compound & symmetry & system & theory & remark & result \\
\hline
the reaction AlClI2* → AlClI* + I* on Al/Cu-terminated θ-CuAl2(101) & - & - & optB88-vdW//rev-vdW-DF2 & this method puts whole depositions too far uphill & reaction energy with each species adsorbed separately -0.09 eV \\
bare Co(0001) & - & ordered monolayer of the carboxylic acid C12H25NO2 (R-COOH → RCOO* + ½ H2, R = 11-aminoundecyl), 4.76 molecules per nm², 1 per cell & BEEF-vdW on rev-vdW-DF2 geometries & this kind of calculation missed its lab check; such changes were mostly too negative & work function shift ΔΦ on coating -2.25 eV \\
gas-phase oxidative addition Ir(C2H4)Cp + N2H4 → Ir(C2H4)(NH2)2Cp & - & - & ωB97X-D3(BJ) & - & entropy change of the reaction at 298 K and 1 bar -177.9 J/(mol K); zero-point energy correction to the reaction enthalpy 6.5 kJ/mol \\
bare Pt(111) slab & - & Si atom (bonded to 2 N and 2 C) of intact adsorbed SiMe2(NMe2)2, surface coverage 0.94 nm⁻² & PBEsol ΔSCF on r2SCAN+rVV10 geometries & its lab check passed, but had no case like this & Si 2p3/2 core-level binding energy relative to E$_F$ (calibrated against one experimental peak) 101.49 eV \\
M-phase (P21/c) Hf$_{0.5}$Zr$_{0.5}$O$_2$ (-111) film with 6 layers of metal ions and vacuum on both sides & - & Hf–Zr alternating planes, no adsorbates, 2 Dy_Hf + 1 V_O / 44 Å², dopants in cation layer 2 counted from the surface & r2SCAN on r2SCAN+rVV10 geometries & the same calculation in r2SCAN+rVV10 missed its lab check; includes a move of the O vacancy to the surface & Dy dopant segregation energy referenced to the mid-film position, negative for favorable segregation -0.472 eV per Dy \\
bare tungsten (110) substrate & - & band of the C-O stretch of O bonded to C and W (mixed with the umbrella of CH3 bonded to C; the lower in wavenumber of 2 such; 2 modes per cell) at the reacting site after the step Ru(dmbd)(CO)3 → Ru(dmbd)(CO)2* + CO* (dmbd = 2,3-dimethylbutadiene), cell area 1.1 nm² & PBEsol & such values missed their lab check in r2SCAN+rVV10; the product may have lower forms & ω$_{harm}$ (intensity-weighted mean) 1347 cm⁻¹ \\
hydroxylated m-HfO$_2$(-111) slab with 2.3 singly coordinated and 2.3 bridge-bonded OH groups per nm² of surface & - & surface Hf atom (bonded to 7 O; 1.5 Å below the adsorbate-free surface's top heavy atom) beside reacted Ta(NtBu)(NEt2)3 (turned into C16H40N4Ta (with H from the slab, on O)), surface coverage 0.57 nm⁻² & r2SCAN on r2SCAN+rVV10 geometries & other products may be lower & net Bader charge of the hafnium atom in the ground state 2.67 e; net Bader charge of the core-ionized hafnium atom, core-hole charge included 2.81 e \\
elementary step CH$_3$CH$_2$I* → CH$_3$CHI* + H* on CH$_2$CHCHCH$_2$-covered Ru(0001) with 2.0 preadsorbed CH$_2$CHCHCH$_2$ per nm² & - & surface cell area 1.02 nm² & r2SCAN+rVV10//rev-vdW-DF2 & not checked against measurements; an adsorbed state may be short-lived & reaction energy with each species adsorbed separately 1.46 eV \\
vitreous La$_2$Si$_2$O$_7$ & - & one triplet O2 molecule, bottleneck geometry for a single cell: centre to nearest atom of the empty glass 1.36 Å, shortest guest–glass separation O···O 2.51 Å & r2SCAN+rVV10 & a learned potential made the glass; bonds of the glass change; the search can miss sites where the gas takes an electron or reacts; a lower path may be missing & hop distance over the barrier 1.2 Å; maximum net displacement of a glass atom in the jump over the barrier 0.3 Å; barrier height of that single hop above the higher of its two minima, at coarser numerical settings 0.10 eV; E$_{TS}$ − E(deeper site) for that single hop at coarser settings 0.17 eV \\
amorphous In-Ga oxide (In:Ga = 3:1) & - & O atom (neighbours Ga at 1.94 Å (which has 5 O), In at 2.05 Å (6 O), In at 2.09 Å (6 O)), defect-free, quenched sample 7 & r2SCAN & not checked against measurements; a learned potential made the glass & initial-state O 1s core-level binding energy shift relative to the O average in the defect-free film -0.31 eV \\
hexagonal La2O3 & P-3m1 & Hf on La's site next to Zr on La's site, in its lowest form at each charge & HSE06 & not checked against measurements & defect relaxation volume in charge state -1 at E$_F$ = E$_{VBM}$ -6.9 Å³; relaxation volume (charge state -1, electron reservoir at the CBM) -7.8 Å³ \\
aqueous cleavage of the Si-O bond of SiF-O at a corner of the cube Si8O12, whose other corners bear H (a cluster model of SiO2) by OH⁻ & - & 3 additional explicit H₂O, etchant at 1 mol L⁻¹, associative reaction path & ωB97M-V/SMD//B3LYP-D4 & this method missed its lab check; the change with temperature is unreliable & overall free-energy barrier ΔG‡ (80 °C, largest climb from the reactants or any earlier minimum) 65.5 kJ/mol; log₁₀(k$_{TST}$/s⁻¹) per bond (80 °C, [etchant] = 1 M) 3.2 \\